First-principles data

LaFI2 [P63/mmc], sheet, 4 layers by TPSS → electron affinity χ 3.8 eV
(100) BaCoTe2O8 surface [#12], 8.4 Å thin film by r2SCAN+rVV10 → electron affinity χ 5.0 eV
(001) KICl2 surface [#15], 17.3 Å thin film by r²SCAN → electron affinity χ 4.0 eV
SnAt2, aluminum-for-tin substitution in a sheet, substitution level 1/12 by HISS → electron affinity χ 3.9 eV
(100) alpha-cristobalite GeO2 surface, 10.0 Å thin film by PBEsol+D3(BJ) → electron affinity χ 4.7 eV
(001) K2Na2ThO4 surface [#12], 21.3 Å thin film by HSE → electron affinity χ 0.8 eV
(110) SnS surface [#129], 8.8 Å thin film by r²SCAN → electron affinity χ 3.9 eV [observed: SnS (Pnma): electron affinity 3.65 eV (single crystal, 300 K, XPS and IPES)]
(010) InGa3N3As surface [#8], 8.7 Å thin film by GGA-PBEsol → electron affinity χ 4.7 eV
(100) Cs2RhF4Cl2 surface [#139], 6.9 Å thin film by HSE → electron affinity χ 5.3 eV
(110) SrAg2GeS4 surface [#31], 10.6 Å thin film by r2SCAN+rVV10 → electron affinity χ 3.2 eV
(010) beta-AgGaO2 surface, 7.1 Å thin film by r2SCAN+rVV10+SOC → electron affinity χ 5.1 eV
(10-11) RbBS2 surface [#167], 11.2 Å thin film by r²SCAN → electron affinity χ 2.3 eV